Simulation summary

* breaking of the Si-O bond in a cluster model of SiO₂, Si(OSiH₃)(OH)F-OSiH₃, on reaction with HF in the aqueous phase, 3 additional explicit H₂O, etchant at 1 mol L⁻¹, alternative pathway (associative) rather than the lowest found: LC-ωPBE-D3(BJ)/SMD//B3LYP-D4 (remark: this method missed its lab check) free energy of activation ΔG_act (25 °C, max. rise from reactants or any prior minimum) 47.6 kJ/mol
* In-Ga-O in the amorphous phase (In:Ga at. ratio 1:5), O atom (neighbours Ga at 1.82 Å (which has 3 O), In at 2.11 Å (5 O), Ga at 2.21 Å (5 O); 2.68 Å from the defect) at an O vacancy (charge +1; the missing O was bonded to 4 Ga; nearest metals Ga at 1.9 Å, Ga at 2.1 Å, Ga at 2.4 Å, Ga at 2.4 Å and Ga at 3.2 Å): r²SCAN (remark: a learned potential made the glass; this form is never the stable one in HSE06) local s spin magnetization inside the PAW sphere 0.007 electrons, spin-up minus spin-down p occupancy of the atom's PAW sphere 0.069 electrons